Computed values

| Formula | System | Functional | Remark | Result |
|---|---|---|---|---|
| reaction Ir(Me-amd)* + H* → Ir* + HMe-amd* on Al/Ir-terminated IrAl(110) | HMe-amd: N,N'-dimethylacetamidine, Me-amd: N,N'-dimethylacetamidinate | rev-vdW-DF2 | this method puts whole depositions too far uphill | reaction energy E_rxn, non-interacting separate adsorbates 0.60 eV |
| disordered RuO2 layer on Ru(0001), with 3.8 OH per nm² (a model of ruthenium's native oxide) | reaction MoOCl4 → MoCl4* + O*, 1.57 nm² cell | r2SCAN+rVV10 | not checked against measurements; one patch of a glass that a learned potential made; the product is barely a minimum; the reference surface relaxed to a lower form; the surface rearranged as it relaxed | energy of the adsorbed products relative to the separated reactants -1.54 eV |